Computed values

AlGa$_{5}$As$_{2}$Sb$_{4}$ in Pmm2, Sn at the Sb position (site 4 of 4), substitution level 1/8 by BEEF-vdW (remark: doubtful) => substitution energy 0.75 eV